Simulation summary

formula & system & method & remark & result \\
\hline
Mo(110), with half a layer of O in threefold hollows (2×1) & F atom (bonded to C, and to Mo of the surface; one of 3 alike) of intact adsorbed hexafluorobutadiene, coverage 0.89 per nm² & RPBE ΔSCF on r²SCAN+rVV10 geometries & not checked against measurements; a bond of the surface opens & ΔE$_{B}$(F 1s) + Φ(adsorbate-free surface), relative to gaseous C$_{4}$F$_{6}$ F bonded to C at 1.31 Å -3.82 eV \\
bare TiSi$_{2}$ (001) substrate (C54 phase) & F atom (bonded to Ti of the surface) of reacted SiMe3F (split into C3H9Si (on Si and Ti) and F (on Ti)), coverage 0.64 per nm² & r²SCAN ΔSCF on r²SCAN+rVV10 geometries & not checked against measurements; the thin slab distorts; the surface is metastable, as it has a lower form; other products may be lower & core-level F 1s binding-energy shift (relative to F bonded to Si in gaseous SiMe3F, after adding the adsorbate-free surface's work function) -4.27 eV; initial-state part of the F 1s shift (relative to F bonded to Si in gaseous SiMe3F, after adding the adsorbate-free surface's work function) -0.63 eV; final-state (screening) part of the F 1s shift (relative to F bonded to Si in gaseous SiMe3F, after adding the adsorbate-free surface's work function) -3.64 eV \\
bare Pd(111) slab & F atom (in F2N; bonded to N; one of 2 alike) of reacted NF3 (split into F2N (on Pd) and F (on Pd)), coverage 0.95 per nm² & RPBE ΔSCF on r²SCAN+rVV10 geometries & not checked against measurements; other products may be lower & F 1s binding energy shift relative to F bonded to N in gas-phase NF$_{3}$ (work function of the adsorbate-free surface added) -4.70 eV \\
bare NiAl(110) & F atom (bonded to Al and Ni of the surface; one of 2 alike) of reacted SF4 (split into S (on Al and Ni), 2 × F (on Al and Ni) and 2 × F (on Al)), coverage 1.08 per nm² & PBEsol ΔSCF on r²SCAN+rVV10 geometries & not checked against measurements; other products may be lower & ΔE$_{B}$(F 1s) + Φ(adsorbate-free surface), relative to the average over 4 F bonded to S in gaseous SF$_{4}$ -4.84 eV \\